DFT results

a-SiO2 slab with 4.1 surface OH per nm², reaction O-H* + SiMe2(C2H4CF3)(NMe2) → O-SiMe2(C2H4CF3)* + HNMe2 (SiMe2(C2H4CF3)(NMe2) = (dimethylamino)dimethyl(3,3,3-trifluoropropyl)silane), A = 1.45 nm² per cell; rev-vdW-DF2//r2SCAN+rVV10 (remark: r2SCAN+rVV10 missed its lab check on barriers; one patch of a glass that a learned potential made; the saddle may be that of another motion; the slab has a lower form); activation barrier from the adsorbed state: 0.60 eV; energy of the transition state with respect to the separated reactants: -0.51 eV